DFT results

| crystal | case | method | remark | dissociation energy at 0 K [eV] |
|---|---|---|---|---|
| gas-phase dissociation GeH2(thf)⁻ (in loosely held pieces) → GeH(thf)⁻ (as loosely held pieces) + H | thf: tetrahydrofuran | ωB97M-V//ωB97X-D3(BJ) | not checked against measurements | 2.88 |